We ran r2SCANh on tetragonal V2SiO5 (I41/amd, No. 141) and found that its calculated least direct gap is 2.25 eV, its density is 3.92 g/cm³ and its energy above competing phases is -14 meV/atom.